crystal  space group  theory  result
NiMg2SbO6  No. 11  r²SCAN+U  E above hull 128 meV atom⁻¹; crystal density 5.34 g/cm³; E_form (SOC) -1.970 eV per atom
francium aluminum hydride (FrAlH2)  No. 63  r²SCAN  nearest-neighbour bond length d(Al–H) 1.67 angstrom; nearest-neighbour bond length d(Fr–H) 3.08 angstrom
beta-oxovanadium(V) phosphate  No. 62  r²SCAN  mean Bader charge on vanadium atoms 2.38 e; mean Bader charge on phosphorus atoms 3.90 e; mean Bader charge on oxygen atoms -1.26 e
rubidium lanthanum neptunium telluride (Rb2LaNpTe4)  No. 10  r²SCAN+rVV10  nearest-neighbour bond length d(Np–Te) 3.19 angstrom; nearest-neighbour bond length d(La–Te) 3.23 angstrom; nearest-neighbour bond length d(Rb–Te) 3.63 angstrom
francium yttrium indium iodide (Fr2YInI6)  No. 225  r²SCAN+SOC  VB spin splitting 0.00 meV; coefficient α of the SOC-induced valence-band spin splitting 0.00 eV Å; spin splitting of the conduction band 0.00 meV; conduction-band spin-splitting constant α 0.00 eV Å
rubidium sodium aluminum chloride (Rb2NaAlCl6)  No. 225  r²SCAN+rVV10  highest ν_NQR(Cl) 10.5 MHz
dysprosium aluminum germanide (DyAlGe)  No. 63  r²SCAN  average QTAIM atomic volume of Dy 17.4 Å^3; average QTAIM atomic volume of Al 15.1 Å^3; average QTAIM atomic volume of Ge 27.8 Å^3
rubidium yttrium protactinium selenide (Rb2YPaSe4)  No. 10  r²SCAN+rVV10  bare plasma frequency ωpl 0.71 eV; square root of the mean-square Fermi velocity 1.14 ×10⁵ m/s; product of electrical resistivity ρ and carrier mean free path λ 160 ×10⁻¹⁶ Ω m²; minimum plasma frequency 0.62 eV; maximum plasma energy ħω_p 0.78 eV; electrical resistivity times electron mean free path (ρ·λ) for transport along the best axis 130 ×10⁻¹⁶ Ω m²
C15H17NO3  No. 4  r²SCAN+rVV10  nearest-neighbour bond length d(C–H) 1.08 angstrom; nearest-neighbour bond length d(C–O) 1.21 angstrom; distance between nearest carbon atoms 1.39 angstrom; nearest-neighbour bond length d(C–N) 1.39 angstrom
calcium platinum indium silicide (Ca3PtIn3Si2)  No. 189  r²SCAN  number of electrons in occupied 5d states per Pt atom 9.1; Pt 5d-band center vs. EF (occupied states) -3.05 eV; number of electrons in occupied 5s states per In atom 1.2; In 5s-band center vs. EF (occupied states) -5.86 eV; number of electrons in occupied 5p states per In atom 2.4; In 5p-band center vs. EF (occupied states) -3.02 eV
strontium platinum americium oxide (Sr2PtAmO6)  No. 14  r²SCAN  electric field gradient Vzz at Sr -4.51 ×10²¹ V/m²; Sr-site field-gradient asymmetry parameter 0.40; Sr quadrupolar coupling magnitude 33.3 MHz; highest ν_NQR(Sr) 5.47 MHz
lithium barium vanadium fluoride (LiBaVF6)  No. 5  r²SCAN+U  electron density-of-states effective mass 32 m₀; Nc at 300 K 4.5e+21 per cm³; ΔE to next CB (same spin) 1.97 eV; separation between the spin-up and spin-down conduction band minima 1.25 eV; mdh* 28 m₀; hole effective density of states (Nv) at 300 K 3.8e+21 per cm³
MgSb2Te4  No. 12  r²SCAN+rVV10  atomic volume 31.8 Å³/atom
barium magnesium vanadium oxide (BaMg2V2O8)  No. 148  r²SCAN shifted to the HSE06 gap  no(589 nm) 1.97; nc(589 nm) 2.02
intermetallic Au2CuGa  No. 123  r²SCAN  average QTAIM atomic volume of Au 19.2 Å^3; average QTAIM atomic volume of Cu 11.3 Å^3; average QTAIM atomic volume of Ga 12.2 Å^3
silver nickel fluoride (AgNiF3)  No. 62  r²SCAN+U shifted to the HSE06 gap  n(0) 1.66; electronic part of the relative permittivity (εel) 2.76; optical constant n at 589 nm 1.68; double refraction at long wavelengths 0.002; birefringence (λ = 589 nm) 0.002; Abbe number 52